Calculated properties

- hydroxylated (0001) surface of wurtzite ZnO with 5.6 bridging OH groups per nm², surface Zn atom (bonded to 3 O, and to N of the adsorbate; 1.2 Å below the adsorbate-free surface's top heavy atom; one of 2 alike) beside the adsorbed product of the step OH* + NH3 → NH2* + H2O, θ = 0.92 nm⁻²: HSE06 ΔSCF on r2SCAN+rVV10 geometries (remark: the slab has an unscreened polarization field; the slab's own field lowers the top's lines by roughly 0.2 eV against the substrate's; the product may have lower forms) Zn 2p3/2 core-level shift with respect to the substrate line 0.18 eV